| Crystal | Symmetry | Case | Method | Remark | Result |
|---|---|---|---|---|---|
| BaTiAs2O8 | P-3 | - | r2SCAN | doubtful | conduction-band effective mass 2.50 m₀ |
| Ag2Cr2SnS6 (silver chromium tin sulfide) | C2/m | C2/m configuration, 33% heteroatomic pairs | r2SCAN | - | unit cell dimension a 6.207 Å; b lattice parameter 10.77 Å |
| Al-Pt-Au compound Al3PtAu2 | P4/mmm | - | LDA | without LO-TO splitting | highest phonon wavenumber at q = 0 (without LO–TO splitting) 315 1/cm |
| SiO2 | Cc | (001) biaxial strain, ε = +1.5% | non-SCC DFTB (tight binding) | - | E(ε) − E(0) 1.365 meV atom⁻¹; half-trace of the in-plane stress tensor (compression negative) 1.023 GPa |
| Mg4SnSe5 (magnesium tin selenide) | R-3m | +1.12% shear, axes [0001] and [11-20] | HSE06 | doubtful | conduction-band effective mass 0.27 m₀ |
| In2GeO | I-42d | - | SevenNet-l3i5 (machine-learned potential) | - | volume 23.6 Å³/atom |
| C6Br4O6Ru2 | C2/m | at 4 GPa | PBE0 | - | calculated direct band gap 4.190 eV |
| Zr-Ru-Co-Ga compound ZrRuCoGa | F-43m | - | r2SCAN | - | mass density 9.189 g/cm3; mean distance to the closest neighbouring atom 2.661 Å; unit cell dimension a 6.145 Å; mean Ru-site bond distance (CN = 8) 2.661 Å |
| Ag2CuGeSe2Te2 | P1 | - | PET-MAD-S 1.6 (machine-learned potential) | - | volume 27.2 Å³/atom |
| Zr-Mn-Ga-Pb compound ZrMn6GaPb5 | P-6m2 | - | SevenNet-l3i5 (machine-learned potential) | not the ground state | volume 19.0 Å³/atom |
| CsPdC2N2Br | I4/mmm | - | r2SCAN | - | volume 25.0 Å³/atom |
| Rb2LiPF6 | Fm-3m | - | HSE06 | - | E_form -2.48 eV/atom |